Relaxed structures from a DFT study of Ag at the Σ5 (310)[001] symmetric tilt grain boundary in bcc W

They can include metastable forms and reference structures, such as a clean host or a free molecule. Learned potentials proposed many of the starting structures, and made any amorphous part.

A slab (W130), relaxed in r2SCAN with the first 15 atoms held:
130
Lattice="7.9225 5.0106 0 -7.9225 5.0106 0 0 0 37.97" pbc="T T F"
W -0.352 1.51 18.25
W -5.105 6.521 18.25
W -1.937 6.521 18.25
W 1.232 6.521 18.25
W 4.401 6.521 18.25
W -6.332 4.482 19.484
W -3.163 4.482 19.484
W 0.006 4.482 19.484
W 3.174 4.482 19.484
W 6.343 4.482 19.484
W 0.369 1.511 20.71
W -4.384 6.522 20.71
W -1.216 6.522 20.71
W 1.953 6.522 20.71
W 5.122 6.522 20.71
W -1.876 7.438 5.521
W -3.418 5.559 6.436
W -0.331 5.559 6.436
W -6.601 5.418 6.484
W 2.85 5.418 6.483
W 6.043 5.598 6.479
W -1.876 3.519 7.28
W 4.474 3.507 7.257
W -5.051 3.557 7.331
W 1.296 3.557 7.331
W -0.305 8.517 7.256
W -0.282 1.504 8.28
W -5.057 6.531 8.286
W -1.876 6.505 8.344
W 1.303 6.533 8.286
W 4.451 6.515 8.281
W -6.623 4.499 9.335
W -3.465 4.498 9.305
W -0.286 4.497 9.304
W 2.872 4.499 9.335
W 6.047 4.512 9.304
W -1.875 2.498 10.296
W 1.29 2.494 10.319
W -3.467 7.516 10.306
W -0.283 7.516 10.306
W 2.883 7.504 10.319
W -0.293 0.502 11.307
W -5.047 5.512 11.302
W -1.878 5.512 11.318
W 1.291 5.513 11.302
W 4.46 5.513 11.308
W -3.465 3.514 12.308
W -0.296 3.514 12.308
W 2.873 3.509 12.316
W -1.881 8.526 12.308
W 1.288 8.52 12.317
W -1.875 1.508 13.31
W 1.295 1.504 13.319
W -3.457 6.518 13.316
W -0.292 6.518 13.316
W 2.878 6.514 13.319
W -5.041 4.516 14.313
W -1.873 4.514 14.319
W 1.295 4.517 14.313
W 4.465 4.516 14.318
W -0.289 9.526 14.317
W -3.461 2.517 15.304
W -0.294 2.516 15.304
W 2.876 2.518 15.307
W -1.877 7.528 15.302
W 1.292 7.528 15.307
W -6.629 5.505 16.317
W -3.46 5.505 16.317
W -0.292 5.504 16.317
W 2.877 5.505 16.318
W 6.046 5.505 16.314
W -5.04 3.519 17.334
W -1.871 3.517 17.337
W 1.298 3.518 17.334
W 4.468 3.517 17.337
W -0.287 8.528 17.336
W -4.455 3.52 21.631
W -1.287 3.52 21.63
W 1.884 3.519 21.633
W 5.052 3.519 21.63
W 0.298 8.53 21.634
W -6.036 5.505 22.648
W 0.303 5.504 22.648
W 6.641 5.506 22.649
W -2.867 5.508 22.652
W 3.472 5.506 22.65
W -2.865 2.515 23.661
W 0.302 2.517 23.66
W 3.47 2.515 23.661
W -1.279 7.526 23.661
W 1.89 7.527 23.659
W -4.453 4.51 24.646
W -1.284 4.509 24.645
W 5.054 4.512 24.649
W 1.883 4.516 24.653
W 0.302 9.526 24.654
W -1.288 1.504 25.648
W 1.882 1.506 25.643
W 0.302 6.516 25.644
W 3.472 6.514 25.649
W -2.869 6.514 25.66
W -2.864 3.508 26.659
W 0.305 3.508 26.657
W 3.481 3.502 26.652
W -1.287 8.513 26.652
W 1.889 8.519 26.656
W -4.446 5.508 27.63
W -1.284 5.508 27.629
W 0.294 0.484 27.66
W 1.899 5.495 27.661
W 5.058 5.49 27.667
W -1.289 2.502 28.634
W 1.888 2.484 28.638
W 0.301 7.495 28.638
W 3.478 7.512 28.634
W -2.867 7.52 28.694
W -6.048 4.522 29.685
W -2.868 4.538 29.703
W 0.311 4.521 29.688
W 3.471 4.504 29.68
W 6.634 4.504 29.68
W 0.251 1.542 30.642
W -4.566 6.558 30.565
W -1.171 6.563 30.563
W 1.934 6.554 30.643
W 5.054 6.56 30.635
W -4.401 3.412 31.476
W -1.329 3.41 31.476
W 1.826 3.489 31.46
W 0.367 8.502 31.46
